Compound; Symmetry; System; Theory; Remark; Result
gallium nitride; -; Li incorporated on the Ga sublattice neighboring the F interstitial (Li_Ga–F_i), spin state with total moment 1 μB for defect charge -2 and 0 μB for defect charge -3; HISS + one-dimensional multiphonon theory with HSE06 coupling; "the pair isn't bound at some charges; from an extrapolated curve; other routes probably dominate; such values missed their lab check badly, and real capture can be far faster"; direct multiphonon capture cross-section at 300 K (hole capture at charge -3) 8.9e-22 cm²
4H-silicon carbide; P63mc; Ga incorporated on the Si sublattice neighboring a Si monovacancy (Ga_Si–V_Si), hk configuration on Si sites, total magnetic moment 3 μ_B for q = -2 and 2 μ_B for q = -3; HSE06 + one-dimensional multiphonon theory; "the spin is unsure; the pair isn't bound at some charges; the carrier changes its orbital on the way; from an extrapolated curve; such values missed their lab check badly, and real capture can be far faster"; "direct multiphonon capture cross-section at 300 K (electron capture at charge -2) 5.6e-21 cm²; direct multiphonon capture cross-section at 150 K (electron capture at charge -2) 4.9e-22 cm²; direct multiphonon capture cross-section at 450 K (electron capture at charge -2) 1.7e-20 cm²; direct multiphonon capture coefficient at 300 K (electron capture at charge -2) 1.1e-13 cm³/s; activation energy of the capture cross-section near 300 K (electron capture at charge -2) 0.08 eV"